DFT results

K2Re3As3 in P-6m2; DFT (PBE); total magnetic moment per atom 0.00 Bohr magnetons per atom